Computed values

[r²SCAN+rVV10] rhombohedral Ca3PdPt8 (space group R3m, rhombohedral): net spin moment = 0.0 μB/atom
[r2SCAN meta-GGA] orthorhombic MnRhGe (space group Pnma, orthorhombic): density = 8.57 g/cc, decomposition energy ΔEd (compound minus competing phases) = 23 meV per atom, cohesive energy = 4.69 eV/atom, density of states at the Fermi level = 0.26 per eV per atom
[r2SCAN meta-GGA] monoclinic GaZr6N3 (space group P21/m, monoclinic), (30-1) surface plane: γ_surf = 1.7 J m-2
[r2SCAN meta-GGA] ullmannite-type PdSbS: calculated bandgap = 0.0 eV
[r2SCAN meta-GGA] tetragonal Zr2AgIn (space group P4/mmm, tetragonal): formation energy per atom = -0.2 eV/atom
[r2SCAN meta-GGA] tetragonal PrFeGe3 (space group I4mm, tetragonal): bulk modulus K = 87 GPa
[RPA, on RPBE's structures] hexagonal LaRh3Ga2 (space group P6/mmm, hexagonal), (11-21) surface plane: E_ads^RPA(OH) = -1.31 eV, O adsorption energy (RPA) = -1.27 eV, ΔE_O* − ΔE_OH* at the RPA level = 0.03 eV
[r²SCAN, against HSE06's band edges] rhombohedral BiAlO3 (space group R3c), interstitial N: donor transition level below the conduction band minimum = 2.31 eV, EA − EV = 2.03 eV, energy separation between the deepest defect level and the nearest band edge = 2.03 eV
[r2SCAN meta-GGA] ScCd15 (space group P4/mmm): net spin moment = 0.0 μB/atom
[r²SCAN+rVV10] Y5In2O2 (space group Imma): calculated bandgap = 0.0 eV
[HSE06 hybrid DFT] monoclinic C6H12O8·H2O (space group C2/c, monoclinic): calculated bandgap = 7.0 eV
[HSE06 hybrid DFT] monoclinic Na6MgAl4Si13O36 (space group C2, monoclinic): calculated bandgap = 7.2 eV
[r2SCAN meta-GGA] ZrGa2-type TiAl2, (151) surface plane: γ_surf = 1.9 J m-2
[r2SCAN meta-GGA] orthorhombic ZrW15C16 (space group Fmm2, orthorhombic), isolated Zr impurity: dopant heat of solution ΔH_sol = 0.72 eV, dissolution energy per dopant atom at saturation = 2.72 eV, change in supercell volume induced by a single dopant atom = 4.9 Å3, binding energy of the impurity-vacancy pair = 0.79 eV
[r²SCAN+rVV10] alpha-gallium phosphate (space group P3121, trigonal): density = 3.66 g/cc, decomposition energy ΔEd (compound minus competing phases) = -48 meV per atom, cohesive energy = 5.34 eV/atom; vs experiment: density = 3.567 g/cm³ (trigonal)
[r²SCAN+U] monoclinic AlV3O9 (space group C2/c, monoclinic): average volume per atom = 15 Å3/atom
[r2SCAN meta-GGA] monoclinic La4PdCu3 (space group Pm, monoclinic): formation energy per atom = -0.3 eV/atom
[r²SCAN+rVV10] hexagonal La3AgSnS7 (space group P63, hexagonal): density = 5.09 g/cc, decomposition energy ΔEd (compound minus competing phases) = -7 meV per atom, cohesive energy = 5.16 eV/atom; vs experiment: density = 5.158 g/cm³ (hexagonal, X-ray density)
[band alignment (HSE06, as a correction to r²SCAN)] tetragonal AlTa2O6 (space group P42/mnm, tetragonal), (110) surface plane, against: water: height of the HSE06 conduction band edge above the water reduction level at pH 7 = 0.84 eV, HSE06 driving force for water oxidation at pH 7 = -0.60 eV, lower of the HSE06 driving forces for hydrogen and oxygen evolution at pH 7 = -0.60 eV
[the study of doping limits (r²SCAN, against HSE06's band edges)] orthorhombic strontium zirconium selenide (SrZrSe3) (space group Pnma, orthorhombic): n-type doping limit below the CBM = -0.53 eV, p-type pinning energy relative to the VBM = -0.52 eV, higher of the two doping limits, each measured into the gap from its band edge = -0.52 eV
[r2SCAN meta-GGA] orthorhombic GdMg2Ir (space group Cmcm, orthorhombic) (remark: the magnetic order is undecided): net spin moment = 0.0 μB/atom
[r²SCANh] Ag2Hf(PO4)2 (space group P-1), no spin: formation energy per atom = -2.3 eV/atom
[HSE06 hybrid DFT] orthorhombic K2MnS2 (space group Ibam, orthorhombic): calculated smallest direct gap = 3.78 eV
[r2SCAN meta-GGA] triclinic ordered Hf0.875Ti0.125O2 (space group P1, triclinic): electronic contribution to the dielectric constant from r2SCAN = 4.94
[r2SCAN meta-GGA] Sc2V3O8 (space group C2/m), neutral Sc vacancy: change in net magnetic moment per vacancy = 1 Bohr magnetons
[r²SCAN+rVV10] tetragonal magnesium indium sulfide (MgIn2S4) (space group P4122, tetragonal): density = 4.12 g/cc, decomposition energy ΔEd (compound minus competing phases) = -6 meV per atom, cohesive energy = 3.83 eV/atom; vs experiment: MgIn2S4 (spinel, Fd-3m): density = 4.132 g/cm³ (X-ray density)
[r2SCAN meta-GGA] orthorhombic Y4CuTe3 (space group Cmmm, orthorhombic), neutral vacant Cu site, Cu-rich: formation energy E_f = 0.7 eV
[DD-r²SCANH with r²SCAN's spin-orbit coupling] orthorhombic LaSi2P6 (space group Cmc21, orthorhombic): calculated bandgap = 1.5 eV
[r2SCAN meta-GGA] monoclinic Sm2W3Si4 (space group P21/c, monoclinic): modulus of rigidity (G) = 104 GPa, E = 259 GPa
[r2SCAN meta-GGA] monoclinic CrTa11N12 (space group C2, monoclinic): bulk modulus K = 343 GPa
[r²SCAN+rVV10] orthorhombic Ba3As4 (space group Fdd2, orthorhombic), (101) surface plane: γ_surf = 0.6 J m-2
[r²SCAN+rVV10] monoclinic NaLi2ScBr6 (space group C2, monoclinic): net spin moment = 0.0 μB/atom